crystal	case	theory	remark	result
amorphous indium gallium zinc oxide with an atomic ratio of In:Ga:Zn = 1:1:4	O vacancy holding one H (charge 0; as H on metal; the missing O was bonded to 1 Ga and 2 Zn; nearest metals Zn at 1.7 Å, Ga at 1.8 Å, Zn at 2.1 Å, Zn at 3.1 Å and Zn at 3.2 Å)	LAK on r²SCAN geometries	not checked against measurements; a learned potential made the glass; it may ionize in a larger cell; this form is never the stable one in HSE06	standard deviation of the full EPR spectrum due to In, Ga and H hyperfine splittings 118.2 mT; square root of the second central moment of the full EPR spectrum due to In, Ga and H hyperfine interactions without the nucleus contributing most 13.4 mT; participation ratio (PR) of the spin density as a fraction of a roughly 160-atom cell 0.034
amorphous indium gallium zinc oxide with an atomic ratio of In:Ga:Zn = 1:4:1	O vacancy with one H 2.2 Å away (charge 0; as H on metal; the missing O was bonded to 3 Ga; the metals nearest to the vacant site are Ga at 1.6 Å, Ga at 1.7 Å, Ga at 2.4 Å, Ga at 3.7 Å and Ga at 3.7 Å)	LAK on r²SCAN geometries	not checked against measurements; a learned potential made the glass; this form is never the stable one in HSE06	standard deviation of the full EPR spectrum due to In, Ga and H hyperfine splittings 69.3 mT; square root of the second central moment of the full EPR spectrum due to In, Ga and H hyperfine interactions without the nucleus contributing most 13.5 mT; participation ratio (PR) of the spin density as a fraction of a roughly 170-atom cell 0.032